Simulation summary

Compound	Symmetry	Case	Theory	Remark	Magnetic moment [μB/atom]	experimental value
TbOs2Si2	I4/mmm	-	hybrid DFT (HSE06)	-	0.00	-
TiVS2Te2	P-6m2	at the lattice parameters of TiMoS2Te2	r²SCAN+rVV10	-	0.21	-
FeNi4	Immm	-	hybrid DFT (HSE06)	-	1.31	Ni0.8Fe0.2 (alloy, Fm-3m): saturation moment per atom 1 μB
ReVS3Te	P3m1	-	DFT (LDA)	-	0.07	-
LiNi7	Fm-3m	-	LDA (VWN)	-	0.46	-
TiVO3	R3c	-	DFT (r2SCAN)	not the ground state	0.60	-
ZrMo3S5Te3	P3m1	-	rVV10	-	0.04	-
Sc2Co2MnFeGe4	C222	-	AM05	not the ground state; doubtful: the result may owe much to the strain of another method's geometry	0.51	-
CuBi2F8	C2/m	-	DFT (r2SCAN)	-	0.09	-
TiMnTe4	P-3m1	[11-20], [0001] shear strain component = +1.5%	r²SCAN+rVV10	-	0.52	-
Fe4AlGaB4	C2/m	-	DFT-PBEsol	doubtful: it relaxed to a cell whose proportions differ from the given one's by over 8%	0.48	-
ZnVAlO4	Imma	-	DFT (r2SCAN)	-	0.29	-
YCrF6	R-3	-3% biaxial strain in the (0001) plane	DFT (r2SCAN)	-	0.38	-
VPt2Al	Fm-3m	-	OFR2	-	0.53	-
SrMn2As2	I4/mmm	at 0.5 GPa	hybrid DFT (HSE06)	-	0.00	-
PtCo3Ge2	P4mm	-	TM	-	0.45	-
Ta2MnVPt4	Cmmm	-	DFT (LDA)	-	0.28	-
Y2Ti3MnAl4C2	Fmmm	-	DFT-PBEsol	not the ground state	0.13	-
GdScO3	Pnma	-2% [001] uniaxial strain	BEEF-vdW	-	1.40	-
Cr6AlSi	P4/mmm	-	DFT-PBEsol	doubtful	0.54	-
Cs2MoOBr5	I4mm	+1.5% equibiaxial strain in (001)	PBEsol+SOC	-	0.11	-
LaCo2SiAs	I4mm	-	DFT (LDA)	-	0.26	-
L12 MnNi3	Pm-3m	-1% [001] uniaxial strain	r²SCAN+rVV10	-	1.38	unstrained MnNi3 (Cu3Au(L1_2) type, ordered, Pm-3m): saturation moment per atom 1.1 μB (extrapolated to 0 K, highest reported value)
MgMnCo2	P4/mmm	-	DFT-PBEsol	-	0.82	-